DFT results

## Ca2La2TeSe3 (R-3m)
r²SCAN+rVV10 results
V/N: 28.4 A^3/atom

## tetragonal CaMg3Ge4As8 (P-4)
r²SCAN+rVV10 results
V/N: 25.2 A^3/atom

## BP3O6N2 (C2)
r²SCAN results
V/N: 11.5 A^3/atom

## orthorhombic CuMgHg2GaTe5 (C2221)
r²SCAN+rVV10 results
V/N: 31.1 A^3/atom

## rhombohedral MgWMo2N6 (R3m)
r²SCAN results
V/N: 9.5 A^3/atom

## hexagonal BiTaSe2 (P-6m2)
r²SCAN+rVV10 results
V/N: 23.9 A^3/atom

## Cs2CdSnTe4 (Fddd)
r²SCAN+rVV10 results
V/N: 42.1 A^3/atom

## rhombohedral ZnPdO3 (R-3)
r²SCAN+rVV10 results
V/N: 10.5 A^3/atom